| formula | symmetry | functional | result |
|---|---|---|---|
| Ta3W6Mo | P21/m, #11 | r2SCAN meta-GGA | volume 16.4 Å³/atom |
| Ce4GePo3 | I4/mmm | r2SCAN+rVV10 | mean Bader basin volume (Ce) 24.5 Å³; mean Bader basin volume (Ge) 40.5 Å³; mean Bader basin volume (Po) 44.3 Å³ |